r2SCAN meta-GGA gives Ge in Si(001) under −3% strain exposed to Cl at Δμ_Cl = −0.35 eV an excess surface free energy per unit area of 0.774 J/m2, a surface-clearing potential of -0.947 eV, a distance in chemical potential to a phase boundary of 0.60 eV and a seg. energy of -0.0307 eV.